{"compound": "reaction Mo(cyclo[CCHCHCHCHCH])* → Mo* + cyclo[CCHCHCHCHCH]* on Mo/Si-terminated tetragonal MoSi2(110)", "method": "optB88-vdW//rev-vdW-DF2", "remark": "this method puts whole depositions too far uphill", "ΔE of reaction with adsorbates at infinite separation [eV]": 1.34}
{"compound": "the reaction COH* → OH* + C* on Rh(100)", "method": "RPBE//rev-vdW-DF2", "remark": "not checked against measurements", "ΔE of reaction with adsorbates at infinite separation [eV]": -0.27}